Computed values

Formula  Symmetry  System  Theory  Remark  Result
Zr$_6$NiGa$_2$  P-62m  -  DFT (PBEsol)  -  average DOS within approximately ±0.2 eV of the Fermi level 1.109 states/eV per atom
TiIrGe  P-6m2  -0.75% uniaxial strain along [0001]  WC  -  average DOS within approximately ±0.2 eV of the Fermi level 0.655 states/eV per atom; Fermi-surface average of v$_F$ 4.303 10⁵ m/s
Sc$_2$Si  P4/nmm  -  DFT-LDA  -  average DOS within approximately ±0.2 eV of the Fermi level 0.890 states/eV per atom
Nb$_2$TiNi  P4mm  -  mBEEF  -  average DOS within approximately ±0.2 eV of the Fermi level 0.907 states/eV per atom
CaZnSi$_2$  R-3m  -  DFT-LDA  doubtful  average DOS within approximately ±0.2 eV of the Fermi level 0.373 states/eV per atom
IrRuSi$_2$  Pmn2$_1$  -  HSE06 hybrid DFT  -  average DOS within approximately ±0.2 eV of the Fermi level 0.162 states/eV per atom
NiAu$_3$  P4/mmm  (001) biaxial strain, ε = -3%  DFT (PBEsol)  -  average DOS within approximately ±0.2 eV of the Fermi level 0.609 states/eV per atom; Fermi-surface average of v$_F$ 5.177 10⁵ m/s; E$_{strain}$ 5.581 meV/atom; half-trace of the in-plane stress tensor (compression negative) -2.002 GPa
TiGe  P-6m2  -  rev-vdW-DF2+SOC  -  average DOS within approximately ±0.2 eV of the Fermi level 0.686 states/eV per atom; max. atomic spin moment m$_s$ 0.940 Bohr magnetons; max. abs. orbital moment on a single atom 0.020 Bohr magnetons
Pd$_7$Ir  Fm-3m  -  TM  -  average DOS within approximately ±0.2 eV of the Fermi level 1.706 states/eV per atom
LaHfAs  P4/nmm  -  MS-PBEl  -  average DOS within approximately ±0.2 eV of the Fermi level 0.691 states/eV per atom
Ti$_2$WPd  P4/mmm  -  r2SCAN meta-GGA  -  average DOS within approximately ±0.2 eV of the Fermi level 0.671 states/eV per atom; Fermi-surface average of v$_F$ 3.823 10⁵ m/s; ħω_p (directional average) 4.648 eV; Drude ħω_p (ab-plane component) 5.107 eV; Drude ħω_p (c-axis component) 3.554 eV; ρ$_{0λ}$ averaged over transport directions 11.06 10⁻¹⁶ Ω m²
Hf$_2$SnSe$_4$Te$_2$  P3m1  -  rVV10  -  average DOS within approximately ±0.2 eV of the Fermi level 0.233 states/eV per atom; Voigt–Reuss–Hill shear modulus 14.72 GPa; polycrystalline Young's modulus (Hill) 38.14 GPa; elastic stiffness c11 81.58 GPa; elastic stiffness c12 25.12 GPa; elastic stiffness c13 12.80 GPa
V$_5$Ge  Cmmm  at the lattice parameters of Nb$_5$Ge  LDA (VWN)  -  average DOS within approximately ±0.2 eV of the Fermi level 1.355 states/eV per atom
LaYCuGe  Amm2  -  DFT (PBEsol)  -  average DOS within approximately ±0.2 eV of the Fermi level 0.950 states/eV per atom; Fermi-surface average of v$_F$ 2.454 10⁵ m/s; Voigt–Reuss–Hill shear modulus 30.86 GPa; polycrystalline Young's modulus (Hill) 80.01 GPa; ħω_p (directional average) 2.939 eV; ρ$_{0λ}$ averaged over transport directions 15.24 10⁻¹⁶ Ω m²
PtTa$_2$S$_3$Se$_3$  P3m1  -  r2SCAN+rVV10  -  average DOS within approximately ±0.2 eV of the Fermi level 0.429 states/eV per atom
CaYPtGa  Amm2  -  r2SCAN-L  -  average DOS within approximately ±0.2 eV of the Fermi level 0.769 states/eV per atom; Fermi-surface average of v$_F$ 3.223 10⁵ m/s
TiAl$_3$  Pmmm  -  r2SCAN meta-GGA  -  average DOS within approximately ±0.2 eV of the Fermi level 0.483 states/eV per atom; ħω_p (directional average) 4.143 eV; ρ$_{0λ}$ averaged over transport directions 15.13 10⁻¹⁶ Ω m²
CuAl2-type AgIn$_2$  -  under biaxial strain of -3% in the (001) plane, other dimensions fixed  DFT-LDA  -  average DOS within approximately ±0.2 eV of the Fermi level 0.370 states/eV per atom
RuRh2Pt  I-4m2  +1.5% uniaxial strain along [001], other dimensions held  rev-vdW-DF2  -  average DOS within approximately ±0.2 eV of the Fermi level 1.255 states/eV per atom; Fermi-surface average of v$_F$ 4.322 10⁵ m/s; E$_{strain}$ 4.385 meV/atom; axial stress under uniaxial loading (tensile positive) 6.393 GPa
HfTaGa  P4/nmm  -  HSE06 hybrid DFT  -  average DOS within approximately ±0.2 eV of the Fermi level 0.544 states/eV per atom
TaC2  P6/mmm  on the lattice of TaB2  HSE06 hybrid DFT  -  average DOS within approximately ±0.2 eV of the Fermi level 0.395 states/eV per atom; Fermi-surface average of v$_F$ 9.160 10⁵ m/s
Ta$_2$V$_3$Cu  R-3m  -  r2SCAN+rVV10  -  average DOS within approximately ±0.2 eV of the Fermi level 1.108 states/eV per atom
Ti$_2$Os  P-3m1  -  SCAN  -  average DOS within approximately ±0.2 eV of the Fermi level 0.492 states/eV per atom; degree of spin polarisation around E$_F$ 7.55 %; max. atomic spin moment m$_s$ 1.195 Bohr magnetons
Zn$_2$Pb$_2$Bi$_3$As  C2  -  HSEsol+SOC  -  average DOS within approximately ±0.2 eV of the Fermi level 0.134 states/eV per atom